Computed values

Crystal & Case & Functional & Remark & ΔE relative to on-surface F [eV] \\
\hline
subsurface interstitial F under the Al-terminated NiAl(100) surface & the most weakly bound atom of an adsorbed layer of 4.5 F atoms/nm² (3 per cell), with the others left on the surface, most stable site up to 2.15 Å deep & r2SCAN+rVV10 on rescaled rev-vdW-DF2 geometries & the same calculation in rev-vdW-DF2 missed its lab check on pure metals; metastable, as a structure with another adatom moved lies lower; reference state: metastable, as a structure with another adatom moved lies lower & 4.02 \\
subsurface interstitial F under the Mo(111) surface & the most weakly bound atom of an adsorbed layer of 5.8 F atoms/nm² (3 per cell), with the others left on the surface, most stable site up to 2.15 Å deep & BEEF-vdW on rescaled rev-vdW-DF2 geometries & the same calculation in rev-vdW-DF2 missed its lab check on pure metals; reference state: metastable, as a structure with another adatom moved lies lower & 5.49 \\
interstitial F in the subsurface of Si-terminated tetragonal MoSi$_{2}$(112) & adsorbate density 9.7 F nm⁻² (8/cell), lowest-energy subsurface position of the weakest-bound atom for depths down to 2.15 Å, remaining adsorbates on the surface & rev-vdW-DF2 & this method missed its lab check on pure metals & 5.07 \\